{"formula": "TiTaMo6", "sg": "P4/mmm", "case": "at 1.5 GPa", "xc": "PET-MAD-S 1.6 (machine-learned potential)", "mean atomic volume [Å³/atom]": 15.8}
{"formula": "W3Ni", "sg": "No. 225", "xc": "MACE-MPA-0 (machine-learned potential)", "formation energy [eV atom⁻¹]": 0.26}
{"formula": "Zr2Ag", "sg": "I4/mmm", "case": "at 3 GPa", "xc": "DFT (PBEsol)", "ab-plane ρ × λ [10⁻¹⁶ Ω m²]": 13.53, "ρ × λ parallel to the c axis [10⁻¹⁶ Ω m²]": 11.85}
{"formula": "MnP-type PtSi", "case": "under biaxial strain of -3.6% in the (001) plane, other dimensions fixed", "xc": "DFT (PBE)", "mean NN distance [angstrom]": 2.411, "min. Si–1NN distance [angstrom]": 2.411, "longest Si–neighbour distance in the first coordination sphere [angstrom]": 2.752}
{"formula": "MoS2", "case": "two-dimensional (2D) nanosheet", "xc": "DFT (PBEsol)", "formation energy [eV atom⁻¹]": -0.79}
{"formula": "CrF2", "sg": "No. 14", "case": "+2.4% (100) biaxial strain", "xc": "DFT-LDA", "total magnetic moment per atom [μB per atom]": 1.33}
{"formula": "SnHfSr2O6", "sg": "No. 124", "xc": "DFT (PBE)", "remark": "doubtful: it includes the strain energy of another functional's geometry", "ΔE relative to the I4/m configuration [meV/atom]": 5.184}
{"formula": "NiTiSi4", "sg": "No. 166", "case": "[11-20] axis strained uniaxially by -0.5%", "xc": "DFT (PBEsol)", "DOS near EF (about ±0.2 eV) [states/eV per atom]": 0.341, "energy relative to the unstrained structure [meV/atom]": 0.176, "stress along the uniaxial loading direction (positive for tension) [GPa]": -0.784}
{"formula": "Pb2Si4C3Ge3", "sg": "No. 156", "xc": "PET-MAD-S 1.6 (machine-learned potential)", "remark": "doubtful: it includes the strain energy of another functional's geometry", "formation energy [eV atom⁻¹]": 0.47}
{"formula": "Ir2N", "sg": "No. 194", "xc": "DFT (PBE)", "mean atomic volume [Å³/atom]": 12.1}
{"formula": "LuYAl2O6", "sg": "Imm2", "xc": "DFT (PBE)", "remark": "without LO-TO splitting", "highest optical phonon frequency at Γ [cm⁻¹]": 732}
{"formula": "Si2CN4", "sg": "No. 41", "case": "+3.6% (001) biaxial strain", "xc": "GFN1-xTB (tight binding)", "CBM effective mass [mₑ]": 1.44}
{"formula": "GaN", "case": "-1% (0001) biaxial strain", "xc": "DFT (PBEsol)", "wavenumber of the lowest-lying optical phonon at the Brillouin zone centre (negative if imaginary) [cm⁻¹]": 135.4}
{"formula": "ZnMgO2", "sg": "P4/nmm", "xc": "MACE-MPA-0 (machine-learned potential)", "mean atomic volume [Å³/atom]": 15.1}
{"formula": "SnSi2CGe2", "sg": "No. 119", "xc": "PET-OMAD-S (machine-learned potential)", "mean atomic volume [Å³/atom]": 18.8}
{"formula": "SnCu4P10", "sg": "No. 160", "xc": "HSEsol", "calculated band gap [eV]": 0.82}